Computed values

* Lu$_{14}$YAgBi$_{16}$O$_{48}$ (P1): r2SCANh net spin moment 0.00 μB per atom
* SnSe$_2$ (Fd$\bar{3}$m): r2SCAN+rVV10 crystallographic density D$_x$ 5.77 g/cm^3, energy relative to competing phases 6 meV per atom, E$_{coh}$ 3.39 eV atom⁻¹ [measured: SnSe2 (P-3m1): cohesive energy 3.03 eV per atom (heats of formation); SnSe2 (trigonal, P-3m1): density 6.01 g/cm³]
* NaSr$_2$Co$_8$Al$_6$Ge$_2$ (P4/mmm), (001) face: r2SCAN γ$_{surf}$ 0.24 J/m²
* BiMgZnO$_2$(AsO$_4$) (P2$_1$/m): r2SCAN G 41 GPa, Young's modulus of elasticity 109 GPa
* IrCu (R$\bar{3}$m), (0001) face, sites: 1: RPA, on RPBE's structures RPA adsorption energy of H -0.42 eV, CO adsorption energy (RPA) -0.68 eV, E$_{ads}$(H) − E$_{ads}$(CO) (RPA) 0.26 eV
* Rh2TaIn (I4/mmm), (112) surface: r2SCAN vacuum work function 4.41 eV
* TiV$_2$CrTc$_2$ (Cmmm): r2SCAN E$_f$ -0.30 eV atom⁻¹
* LaPd$_5$In$_2$ (I4/mmm): r2SCAN K$_0$ 120 GPa
* NaZr$_2$N$_3$ (C2/m): r2SCAN net spin moment 0.00 μB per atom
* Cd$_3$I$_5$ (C2/m): r2SCAN+rVV10 E$_f$ -0.64 eV atom⁻¹
* (NH$_4$)$_3$NaSn$_4$F$_{12}$ (P1): HSE06 theoretical E$_g$ 4.77 eV
* TlO(OH) (P21/c): HSE06 theoretical E$_g$ 1.16 eV
* Th$_2$CuGa$_2$Si$_3$ (P3m1): r2SCAN G 51 GPa, Young's modulus of elasticity 131 GPa
* GeSe$_2$ (I2$_1$2$_1$2$_1$): r2SCAN+rVV10 K$_0$ 28 GPa
* Ba$_2$CoO$_4$ (P2$_1$/c): r2SCAN+U G 31 GPa, Young's modulus of elasticity 81 GPa
* CoHf(BO$_3$)$_2$ (R$\bar{3}$): r2SCAN+U maximum local magnetic moment 2.66 μ_B, magnetization 0.00 T, min(E$_{non}$-FM) − E$_{FM}$ -1 meV per magnetic atom
* HgCdGeS$_4$ (I$\bar{4}$), (101) face: HSE06, as a correction to r2SCAN+rVV10 IP (HSE06, most stable facet) 7.08 eV, depth of the HSE06 conduction band minimum below the vacuum level 4.38 eV
* K$_2$VSbSeS$_4$ (Pnma): r2SCAN+rVV10 crystallographic density D$_x$ 3.03 g/cm^3, energy relative to competing phases 7 meV per atom, E$_{coh}$ 3.76 eV atom⁻¹
* Ag$_2$Pt$_3$TiSe$_6$ (P$\bar{3}$m1): r2SCAN+rVV10 E$_f$ -0.55 eV atom⁻¹
* BaCo$_2$(AsO$_4$)$_2$ (R$\bar{3}$): r2SCAN K$_0$ 67 GPa
* PdAg$_3$ (I4/mmm): r2SCAN net spin moment 0.00 μB per atom
* Mg$_3$NiO$_4$ (Cmcm): r2SCAN+U G 56 GPa, Young's modulus of elasticity 148 GPa
* MgAl$_4$GeN$_6$ (P2$_1$): r2SCAN K$_0$ 194 GPa
* Li$_2$CaRh$_2$Ga$_2$ (R$\bar{3}$m): r2SCAN+rVV10 K$_0$ 59 GPa